Relaxed structures from a DFT study of Lu on Hf's site next to Sc on Hf's site in HfO2 (P21/c)

They can include metastable forms, forms that only their symmetry keeps from distorting, and reference structures, such as a clean host or a free molecule. Many lattices were held, and may come from another functional. Learned potentials proposed many of the starting structures, and made any amorphous part.

A supercell with the defect (46 Hf, 1 Lu, 96 O and 1 Sc atoms, charge -1, net moment 1 μB), relaxed in HSE06:
144
Lattice="-4.2489 10.3633 -5.2169 4.2489 10.3633 5.2169 11.0918 -5.1816 -5.2374" pbc="T T T"
Hf 7.729 5.376 -8.915
O 6.116 6.525 -7.966
O 6.605 3.844 -7.768
O 6.655 9.03 -7.726
O 8.499 0.912 -7.054
O 3.355 6.043 -7.031
O 8.369 6.03 -7.035
O 8.483 11.235 -7.036
Hf 5.093 4.956 -6.769
Hf 5.076 10.136 -6.75
Sc 7.177 2.312 -6.312
Hf 2.191 7.553 -6.314
Hf 7.295 7.556 -6.318
O -1.187 8.628 -6.053
O 9.014 -1.716 -6.034
O 8.956 3.398 -6.034
O 3.906 3.452 -6.036
O 3.91 8.63 -6.031
O 9.035 8.633 -6.045
O 10.85 11.638 -5.354
O 10.852 -3.926 -5.35
O 5.671 1.217 -5.31
O 10.832 1.27 -5.347
O 0.634 6.435 -5.341
O 5.732 6.444 -5.343
O 10.917 6.522 -5.281
O 0.625 11.62 -5.345
O 5.734 11.62 -5.341
O 6.193 3.943 -5.116
O 1.111 9.118 -5.137
O 6.205 9.115 -5.113
O 8.042 1.697 -4.386
O 2.928 6.912 -4.416
O 8.043 6.914 -4.426
O -2.179 12.09 -4.401
O 2.938 12.093 -4.432
O 8.036 12.086 -4.42
Hf 4.657 2.805 -4.152
Hf 9.775 7.993 -4.152
Hf 4.651 13.17 -4.151
Hf 9.76 -2.376 -4.15
Hf 9.771 2.748 -4.099
Hf -0.453 8 -4.147
Hf 4.65 7.987 -4.144
Hf -0.456 13.179 -4.144
Hf 9.769 13.171 -4.141
Hf 6.871 0.221 -3.71
Hf 12 0.208 -3.707
Hf 1.758 5.402 -3.691
Hf 6.863 5.398 -3.728
Hf 11.986 5.399 -3.715
Hf 1.77 10.578 -3.705
Hf 6.869 10.578 -3.698
Hf 11.988 10.609 -3.695
Hf 6.871 15.759 -3.701
O 8.607 4.32 -3.507
O -1.661 9.461 -3.478
O 8.588 -0.883 -3.413
O 3.478 4.319 -3.419
O 3.502 9.514 -3.43
O 8.579 9.493 -3.429
O 3.477 14.675 -3.427
O 8.559 14.663 -3.428
O 10.372 11.656 -2.759
O 0.268 11.769 -2.755
O 5.308 1.339 -2.722
O 10.427 1.316 -2.721
O 0.184 6.509 -2.722
O 5.305 6.515 -2.734
O 10.412 6.505 -2.728
O 5.301 11.703 -2.732
O 5.301 16.88 -2.737
O 0.755 8.989 -2.559
O 5.78 -1.345 -2.514
O 0.67 3.848 -2.492
O 5.788 3.848 -2.509
O 10.881 3.832 -2.493
O 5.786 9.021 -2.501
O 10.898 9.018 -2.512
O 0.68 14.243 -2.49
O 5.776 14.21 -2.502
O 7.604 0.85 -1.801
O 2.5 0.867 -1.805
O 7.609 6.031 -1.829
O 12.726 6.049 -1.83
O 2.5 6.056 -1.81
O 2.508 11.233 -1.804
O 7.593 11.218 -1.806
O 2.506 16.417 -1.826
Hf 4.226 -0.216 -1.539
Hf -0.915 4.978 -1.531
Hf 4.217 4.966 -1.541
Hf 9.336 4.972 -1.547
Hf 9.328 10.145 -1.543
Lu -0.831 10.235 -1.545
Hf 4.222 10.151 -1.531
Hf -0.884 15.334 -1.514
Hf 4.224 15.337 -1.537
Hf 1.326 2.371 -1.074
Hf 6.439 2.371 -1.099
Hf 11.558 2.372 -1.08
Hf 6.443 7.549 -1.097
Hf 1.321 7.571 -1.09
Hf 11.549 7.554 -1.099
Hf 6.439 12.741 -1.087
Hf 1.352 12.762 -1.073
Hf 1.332 17.923 -1.088
O 3.043 3.463 -0.812
O 8.168 3.452 -0.843
O 13.26 3.469 -0.813
O 3.048 8.645 -0.806
O 8.16 8.625 -0.823
O 3.058 13.84 -0.796
O 4.875 6.436 -0.123
O 9.978 6.429 -0.132
O 4.876 11.618 -0.118
O 0.237 3.933 0.119
O 5.355 3.927 0.101
O 10.458 3.928 0.104
O 5.356 9.106 0.107
O 10.47 9.093 0.093
O 0.246 14.324 0.117
O 5.358 14.293 0.111
O 0.232 19.465 0.094
O 0.242 9.064 0.158
O 2.075 6.89 0.797
O 7.182 6.903 0.789
O 12.286 6.899 0.781
O 2.116 12.067 0.804
O 7.167 12.101 0.806
O 2.085 17.248 0.771
Hf 3.786 7.99 1.076
Hf 8.901 7.991 1.067
Hf 3.797 13.177 1.093
Hf 6.007 5.4 1.52
Hf 6.009 10.583 1.521
O 2.62 4.316 1.809
O 2.611 9.484 1.811
O 7.73 9.504 1.782
O 2.602 14.665 1.816
O 4.443 6.526 2.491
O 4.447 11.7 2.5
O 4.923 9.034 2.713
Hf 3.354 10.143 3.692
